- NbW3S5Te3 (Cm, no. 8): r2SCAN+D3(BJ) (remark: doubtful: it includes the strain energy of another functional's geometry) energy of mixing from W4S5Te3 and Nb4S5Te3 in the Cm structure 8.618 meV/atom